With r2SCAN+rVV10 shifted to the HSE06 gap, we obtain for KTl2TaSe4 (space group I-42m, no. 121) a direct-transition absorption onset at α = 1 × 10⁴ cm⁻¹ of 2.99 eV, a calculated offset of the absorption onset above the band gap of 0.18 eV, a direct-transition absorption onset at α = 10 × 10⁴ cm⁻¹ of 3.22 eV, a coefficient of direct absorption for 589 nm light of 0.00 per μm and an ideal solar cell efficiency for a 0.5 μm thick absorber with direct absorption only of 4.6 %.